Calculated properties

Calculations on rhombohedral ZnAl$_4$As$_4$S [R3m, #160] ((0001) plane strained biaxially by -2.4%) with DFT (PBEsol) yield a computed direct band gap of 1.262 eV. Calculations on Rb4ZrTiAs4 [I222] with hybrid DFT (HSE06) yield a computed direct band gap of 1.041 eV, a polycrystalline shear modulus in the Voigt-Reuss-Hill approximation of 8.50 GPa, a VRH Young's modulus of 22.44 GPa, an isotropic Poisson ratio (VRH) of 0.321, an aggregate compressional wave velocity V$_P$ of 2.982 km s⁻¹ and a polycrystalline transverse sound velocity of 1.533 km s⁻¹.